Calculated properties

With DFT-LDA, we obtain for half-Heusler TiCoSb (space group F-43m) (at 2 GPa) a calculated smallest valence-to-conduction band gap at the same k-point of 1.873 eV.